| compound | symmetry | theory | result |
|---|---|---|---|
| Hf2Ir6C | Fm-3m | DFT-PBEsol | VRH Poisson's ratio 0.281; polycrystalline longitudinal sound velocity 5.142 km s⁻¹; polycrystalline transverse sound velocity 2.836 km s⁻¹; elastic Debye temperature θD 388.3 K |
| HfAuAl | F-43m | DFT-PBEsol | VRH Poisson's ratio 0.297; polycrystalline longitudinal sound velocity 4.440 km s⁻¹; polycrystalline transverse sound velocity 2.385 km s⁻¹; elastic Debye temperature θD 291.6 K |
| V3Mo | Immm | DFT-PBEsol | VRH Poisson's ratio 0.407; polycrystalline longitudinal sound velocity 5.978 km s⁻¹; polycrystalline transverse sound velocity 2.372 km s⁻¹; elastic Debye temperature θD 335.9 K |
| NaSrAs | F-43m | DFT-PBEsol | VRH Poisson's ratio 0.264; polycrystalline longitudinal sound velocity 4.024 km s⁻¹; polycrystalline transverse sound velocity 2.279 km s⁻¹; elastic Debye temperature θD 242.0 K |
| HfGe | Fm-3m | PET-OMAD-S (machine-learned potential) | VRH Poisson's ratio 0.286; polycrystalline longitudinal sound velocity 4.327 km s⁻¹; polycrystalline transverse sound velocity 2.371 km s⁻¹; elastic Debye temperature θD 293.4 K |
| NbW2Mo | F-43m | HISS | VRH Poisson's ratio 0.311; polycrystalline longitudinal sound velocity 5.671 km s⁻¹; polycrystalline transverse sound velocity 2.969 km s⁻¹; elastic Debye temperature θD 392.1 K |
| LuScGe2 | Amm2 | DFT-PBEsol | VRH Poisson's ratio 0.238; polycrystalline longitudinal sound velocity 4.760 km s⁻¹; polycrystalline transverse sound velocity 2.792 km s⁻¹; elastic Debye temperature θD 342.3 K |
| TiMnRhGe | F-43m | DFT-PBEsol | VRH Poisson's ratio 0.297; polycrystalline longitudinal sound velocity 6.464 km s⁻¹; polycrystalline transverse sound velocity 3.475 km s⁻¹; elastic Debye temperature θD 491.4 K |
| B2 ScAl | Pm-3m | DFT-PBEsol | VRH Poisson's ratio 0.266 |
| Ba3MgO | Pm-3m | DFT-PBEsol | VRH Poisson's ratio 0.309; polycrystalline longitudinal sound velocity 3.232 km s⁻¹; polycrystalline transverse sound velocity 1.699 km s⁻¹; elastic Debye temperature θD 176.0 K |
| Tl4SbBi3 | P-43m | hybrid DFT (HSE06) | VRH Poisson's ratio 0.314; polycrystalline longitudinal sound velocity 2.477 km s⁻¹; polycrystalline transverse sound velocity 1.290 km s⁻¹; elastic Debye temperature θD 125.8 K |
| TaRuZnNi | Pmmm | DFT-PBEsol | VRH Poisson's ratio 0.349; polycrystalline longitudinal sound velocity 5.120 km s⁻¹; polycrystalline transverse sound velocity 2.468 km s⁻¹; elastic Debye temperature θD 346.5 K |
| MgSc3C | Pm-3m | DFT (r2SCAN) | VRH Poisson's ratio 0.252; polycrystalline longitudinal sound velocity 7.423 km s⁻¹; polycrystalline transverse sound velocity 4.277 km s⁻¹; elastic Debye temperature θD 523.7 K |
| ZrAgPdAl | F-43m | DFT-PBEsol | VRH Poisson's ratio 0.416; polycrystalline longitudinal sound velocity 4.715 km s⁻¹; polycrystalline transverse sound velocity 1.788 km s⁻¹; elastic Debye temperature θD 235.4 K |
| Rb2SeCl6 | Fm-3m | DFT-PBEsol | VRH Poisson's ratio 0.265; polycrystalline longitudinal sound velocity 2.789 km s⁻¹; polycrystalline transverse sound velocity 1.578 km s⁻¹; elastic Debye temperature θD 173.1 K |
| TaAsO5 | P4/n | DFT-PBEsol | VRH Poisson's ratio 0.154; polycrystalline longitudinal sound velocity 4.905 km s⁻¹; polycrystalline transverse sound velocity 3.136 km s⁻¹; elastic Debye temperature θD 442.8 K |
| Cu2Si | Immm | DFT-PBEsol | VRH Poisson's ratio 0.349; polycrystalline longitudinal sound velocity 5.545 km s⁻¹; polycrystalline transverse sound velocity 2.668 km s⁻¹; elastic Debye temperature θD 391.6 K |
| Mg2Pt6C | Fm-3m | DFT-PBEsol | VRH Poisson's ratio 0.341; polycrystalline longitudinal sound velocity 4.508 km s⁻¹; polycrystalline transverse sound velocity 2.212 km s⁻¹; elastic Debye temperature θD 304.2 K |
| TaAlAg4 | F-43m | DFT-PBEsol | VRH Poisson's ratio 0.400; polycrystalline longitudinal sound velocity 4.095 km s⁻¹; polycrystalline transverse sound velocity 1.671 km s⁻¹; elastic Debye temperature θD 217.5 K |
| CrAl4 | Im-3m | DFT-PBEsol | VRH Poisson's ratio 0.203; polycrystalline longitudinal sound velocity 7.930 km s⁻¹; polycrystalline transverse sound velocity 4.841 km s⁻¹; elastic Debye temperature θD 607.8 K |
| Ti6ZnSn | Pm-3 | HSEsol | VRH Poisson's ratio 0.266; polycrystalline longitudinal sound velocity 6.159 km s⁻¹; polycrystalline transverse sound velocity 3.477 km s⁻¹; elastic Debye temperature θD 452.8 K |
| Lu2PtPd | Fm-3m | DFT-PBEsol | VRH Poisson's ratio 0.342; polycrystalline longitudinal sound velocity 3.631 km s⁻¹; polycrystalline transverse sound velocity 1.779 km s⁻¹; elastic Debye temperature θD 221.3 K |
| Ti6PtAl | Pm-3 | hybrid DFT (HSE06) | VRH Poisson's ratio 0.328; polycrystalline longitudinal sound velocity 5.857 km s⁻¹; polycrystalline transverse sound velocity 2.965 km s⁻¹; elastic Debye temperature θD 391.2 K |
| Ba2Ge | Fm-3m | DFT-PBEsol | VRH Poisson's ratio 0.305; polycrystalline longitudinal sound velocity 2.773 km s⁻¹; polycrystalline transverse sound velocity 1.469 km s⁻¹; elastic Debye temperature θD 142.4 K |
| Ta3Pt | Pm-3n | DFT-PBEsol | VRH Poisson's ratio 0.312; polycrystalline longitudinal sound velocity 4.593 km s⁻¹; polycrystalline transverse sound velocity 2.401 km s⁻¹; elastic Debye temperature θD 311.4 K |
| MgTiF6 | Fm-3m | SOGGA | VRH Poisson's ratio 0.284; polycrystalline longitudinal sound velocity 7.157 km s⁻¹; polycrystalline transverse sound velocity 3.928 km s⁻¹; elastic Debye temperature θD 538.1 K |
| Sr2LiSi | Amm2 | DFT-PBEsol | VRH Poisson's ratio 0.275; polycrystalline longitudinal sound velocity 3.928 km s⁻¹; polycrystalline transverse sound velocity 2.188 km s⁻¹; elastic Debye temperature θD 232.5 K |
| ordered Mg0.75Hg0.25S | P-43m | DFT (LDA) | VRH Poisson's ratio 0.369; polycrystalline longitudinal sound velocity 4.828 km s⁻¹; polycrystalline transverse sound velocity 2.197 km s⁻¹; elastic Debye temperature θD 261.2 K |
| HfRuRhGa | F-43m | hybrid DFT (HSE06) | VRH Poisson's ratio 0.271; polycrystalline longitudinal sound velocity 5.500 km s⁻¹; polycrystalline transverse sound velocity 3.083 km s⁻¹; elastic Debye temperature θD 413.5 K |
| TiAuGa | F-43m | hybrid DFT (HSE06) | VRH Poisson's ratio 0.323; polycrystalline longitudinal sound velocity 4.665 km s⁻¹; polycrystalline transverse sound velocity 2.387 km s⁻¹; elastic Debye temperature θD 301.7 K |
| BaRaCaSO6 | F-43m | vdW-DF2 | VRH Poisson's ratio 0.252; polycrystalline longitudinal sound velocity 5.565 km s⁻¹; polycrystalline transverse sound velocity 3.207 km s⁻¹; elastic Debye temperature θD 436.1 K |
| LaGaAl | Amm2 | DFT-PBEsol | VRH Poisson's ratio 0.198; polycrystalline longitudinal sound velocity 5.053 km s⁻¹; polycrystalline transverse sound velocity 3.101 km s⁻¹; elastic Debye temperature θD 354.4 K |